Calculated properties

[r2SCAN+rVV10] CH2N4 (P1): elastic constant (C24) = -3.9 GPa, elastic constant (C25) = -3.3 GPa, elastic constant (C26) = 7.2 GPa, elastic constant (C34) = -16.5 GPa, elastic constant (C35) = -17.7 GPa, elastic constant (C36) = 11.6 GPa